Crystal; Symmetry; Theory; Result
Y2Au2Sn; No. 136; DFT (r2SCAN); "density 9.83 g/cm³; cohesive energy 4.57 eV/atom; states at Fermi level 0.34 per eV per atom"
LaPt3B; No. 99; DFT (r2SCAN); "density 14.55 g/cm³; energy above competing phases -46 meV/atom; cohesive energy 6.41 eV/atom; states at Fermi level 0.11 per eV per atom"
MgZr3O; No. 63; DFT (r2SCAN); "density 5.63 g/cm³; energy above competing phases 85 meV/atom; cohesive energy 5.46 eV/atom; states at Fermi level 0.56 per eV per atom"
Ba2UO5; No. 62; r2SCAN+U; "density 6.99 g/cm³; energy above competing phases 46 meV/atom"
germanium dibromide (GeBr2); No. 63; r2SCAN+rVV10; "density 3.66 g/cm³; energy above competing phases 25 meV/atom; cohesive energy 2.88 eV/atom"
Sc5O4; P-3m1; DFT (r2SCAN); "density 4.27 g/cm³; energy above competing phases 69 meV/atom; cohesive energy 6.29 eV/atom; states at Fermi level 0.56 per eV per atom"
CdMn5Al4As4Se6; No. 6; DFT (r2SCAN); "density 4.33 g/cm³; energy above competing phases 12 meV/atom; cohesive energy 3.70 eV/atom"
NdB2C; No. 166; DFT (r2SCAN); "density 5.99 g/cm³; energy above competing phases 28 meV/atom; states at Fermi level 0.24 per eV per atom"